First-principles data

K2CeMnO4 (#13) / r2SCAN+U (remark: the magnetic order is undecided) / site magnetic moment (max.): 4.29 μB / μ_0M_s: 0.00 T / FM stabilisation energy against the most favourable competing order: 0.0 meV per magnetic atom